1. orthorhombic silver indium selenide, (100) surface plane, 3.7 Å thin film: DFT-r2SCAN calculated direct band gap 2.292 eV; vs lab value: bulk AgInSe2 (chalcopyrite, I-42d): band gap = 1.24 eV
2. Fr2Se, (110) film, about 15 Å thick, with K for the outermost Fr: HSE12 calculated direct band gap 2.347 eV
3. Zn3S2Te (Imm2), (010) surface, 11.9 Å film: DFT-HSE06 calculated direct band gap 2.246 eV
4. Hf$_{3}$S$_{9}$TeZr$_{2}$ (Cm): rVV10 calculated direct band gap 0.226 eV